| formula | symmetry | system | method | remark | result |
|---|---|---|---|---|---|
| ScBi3Ru2O9 | C2/m, monoclinic | under 5 GPa | r²SCAN | - | volume 12.7 Å^3/atom |
| PtCo2CuRuAl5 | Cm, monoclinic | uniaxially strained by -3% along [010] | r²SCAN | - | longest Al bond length in the first coordination shell 3.057 angstrom; average transverse strain 0.976 % |
| Cs2InSb | P21/m, monoclinic | uniaxially strained by -0.5% along [010] | r²SCAN | doubtful | electron effective mass m* 1.02 m_0 |
| Hf3Mn3Ru4Ir2 | P4/mmm | - | HSE06 | - | total magnetic moment per atom 1.00 μ_B/atom |
| Y2H2BrI3 | P-6m2, hexagonal | P3m1 atomic arrangement with 15% mixed pairs | CAM-B3LYP | - | calculated band gap Eg 6.78 eV |
| NbWS2Se2 | Pm, monoclinic | (001) in-plane biaxial strain of -0.8% | v2-sregTM | - | near-Fermi-level density of states (DOS, window half-width ≈ 0.4 eV) 0.376 states/eV per atom |
| Sc2Al3InN6 | P1, triclinic | - | GGA-PBEsol | - | formation energy -1.27 eV/atom |
| Ti2S | P63/mmc, hexagonal | at the lattice parameters of Hf2S | r2SCAN+SOC | - | near-Fermi-level density of states (DOS, window half-width ≈ 0.2 eV) 0.924 states/eV per atom |